Calculated properties

[DFT-r2SCAN] AgSrBa in Pbca, #61: Fermi-level DOS projected onto Ba 5d orbitals (per eV per Ba atom) = 1.09, Fermi-level DOS projected onto Sr 4d orbitals (per eV per Sr atom) = 0.76, Fermi-level DOS projected onto Ag 4d orbitals (per eV per Ag atom) = 0.024